DFT results

Q: What does SCAN+rVV10 give for CaY₂TiP₄ (P2/m) (remark: doubtful: it includes the strain energy of another functional's geometry)?
A: The formation energy is -1.5 eV/atom.

Q: What does RPA@r2SCAN give for LaB₆ (Pm3̄m)?
A: The formation energy is -0.5 eV/atom.
In the lab, it shows a formation enthalpy of -400.4 kJ/mol (298 K, solution calorimetry in Pt).